Calculated properties

compound & symmetry & case & theory & remark & activation energy for diffusion with a frozen-in vacancy concentration [eV] \\
\hline
Ni2Al3 & P-3m1 & La migration by the vacancy mechanism, on Ni's site, paired with a vacancy of Ni & RPBE on r2SCAN geometries & the same calculation in r2SCAN missed its lab check; an upper bound & 1.79 \\